DFT results

We ran Meep, on r²SCAN on Th7Rh3 [P63mc] and found that its wire-grid extinction ratio (ER) at λ = 365 nm is 26.3 dB and its TM transmittance of the wire-grid polarizer at 365 nm is 66 %.
When Pr2Ga2Ge [Cmcm] is calculated with Meep, on r²SCAN, the wire-grid extinction ratio (ER) at λ = 365 nm is 32.6 dB and the TM transmittance of the wire-grid polarizer at 365 nm is 65 %.
When Tb3Mn2Co7 [R-3m] is calculated with Meep, on r²SCAN, the wire-grid extinction ratio (ER) at λ = 365 nm is 28.5 dB and the TM transmittance of the wire-grid polarizer at 365 nm is 66 %.
When CuSn2As3 [Cc] is calculated with Meep, on r²SCAN, the wire-grid extinction ratio (ER) at λ = 365 nm is 32.1 dB and the TM transmittance of the wire-grid polarizer at 365 nm is 64 %.
We ran Meep, on r²SCAN on UHTe [P-6m2] and found that its wire-grid extinction ratio (ER) at λ = 365 nm is 18.9 dB and its TM transmittance of the wire-grid polarizer at 365 nm is 71 %.
When Hf2TiCo2Si3 [Cmcm] is calculated with Meep, on r²SCAN, the wire-grid extinction ratio (ER) at λ = 365 nm is 28.7 dB and the TM transmittance of the wire-grid polarizer at 365 nm is 65 %.
When Ti6ON2 [P-31m] is calculated with Meep, on r²SCAN, the wire-grid extinction ratio (ER) at λ = 365 nm is 30.4 dB and the TM transmittance of the wire-grid polarizer at 365 nm is 65 %.
When Pd5AlSb [P4/mmm] is calculated with Meep, on r²SCAN, the wire-grid extinction ratio (ER) at λ = 365 nm is 22.3 dB and the TM transmittance of the wire-grid polarizer at 365 nm is 66 %.
We ran Meep, on r²SCAN on ScNbGe [I4/mmm] and found that its wire-grid extinction ratio (ER) at λ = 365 nm is 25.9 dB and its TM transmittance of the wire-grid polarizer at 365 nm is 65 %.
We ran Meep, on r²SCAN on Y3PdAl3Si2 [P-62m] and found that its wire-grid extinction ratio (ER) at λ = 365 nm is 32.0 dB and its TM transmittance of the wire-grid polarizer at 365 nm is 66 %.
We ran Meep, on r²SCAN on SrZnSn [P63/mmc] and found that its wire-grid extinction ratio (ER) at λ = 365 nm is 28.4 dB and its TM transmittance of the wire-grid polarizer at 365 nm is 65 %.
When Cu2GeTeS2 [Imm2] (gap: own, wavelength: 365, period: 100, width: 30, height: 150) is calculated with Meep, on r²SCAN, the wire-grid extinction ratio (ER) at λ = 365 nm is 22.7 dB and the TM transmittance of the wire-grid polarizer at 365 nm is 68 %.
When TiVO3 [R-3] is calculated with Meep, on r²SCAN with the gap of HSE06, the wire-grid extinction ratio (ER) at λ = 365 nm is 0.7 dB and the TM transmittance of the wire-grid polarizer at 365 nm is 85 %.
When Ni2MnGa [I4/mmm] (gap: HSE06, wavelength: 365, period: 100, width: 30, height: 150) is calculated with an index that was given by hand (remark: with an index that was given by hand), the wire-grid extinction ratio (ER) at λ = 365 nm is 24.3 dB, the TM transmittance of the wire-grid polarizer at 365 nm is 66 %, the thin-film refractive index (n) at λ = 365 nm is 1.93 and the thin-film extinction coefficient (k) at λ = 365 nm is 2.59.
When Sr3V3Sb2O14 [P-1] is calculated with Meep, on r²SCAN with the gap of HSE06, the wire-grid extinction ratio (ER) at λ = 365 nm is 2.0 dB and the TM transmittance of the wire-grid polarizer at 365 nm is 91 %.
When BaAu10Pb [Pmmm] is calculated with Meep, on r²SCAN, the wire-grid extinction ratio (ER) at λ = 365 nm is 21.1 dB and the TM transmittance of the wire-grid polarizer at 365 nm is 64 %.
We ran Meep, on r²SCAN on NpIn3 [Pm-3m] and found that its wire-grid extinction ratio (ER) at λ = 365 nm is 23.8 dB and its TM transmittance of the wire-grid polarizer at 365 nm is 67 %.
We ran Meep, on r²SCAN on Zr2CS MAX phase [P63/mmc] and found that its wire-grid extinction ratio (ER) at λ = 365 nm is 19.9 dB and its TM transmittance of the wire-grid polarizer at 365 nm is 66 %.
When MnGaAl2 [I4/mmm] is calculated with Meep, on r²SCAN, the wire-grid extinction ratio (ER) at λ = 365 nm is 37.2 dB and the TM transmittance of the wire-grid polarizer at 365 nm is 68 %.
When V5Se4 [C2/m] is calculated with Meep, on r²SCAN, the wire-grid extinction ratio (ER) at λ = 365 nm is 22.7 dB and the TM transmittance of the wire-grid polarizer at 365 nm is 67 %.
When V3AsN [Cmcm] is calculated with Meep, on r²SCAN, the wire-grid extinction ratio (ER) at λ = 365 nm is 27.6 dB and the TM transmittance of the wire-grid polarizer at 365 nm is 66 %.
When Zr4Pd2O [Fd-3m] is calculated with Meep, on r²SCAN, the wire-grid extinction ratio (ER) at λ = 365 nm is 32.5 dB and the TM transmittance of the wire-grid polarizer at 365 nm is 65 %.
We ran Meep, on r²SCAN on Sc3RuSi3 [Pnma] and found that its wire-grid extinction ratio (ER) at λ = 365 nm is 27.5 dB and its TM transmittance of the wire-grid polarizer at 365 nm is 65 %.
We ran Meep, on r²SCAN on La3Cu2In3 [Cmcm] and found that its wire-grid extinction ratio (ER) at λ = 365 nm is 22.5 dB and its TM transmittance of the wire-grid polarizer at 365 nm is 65 %.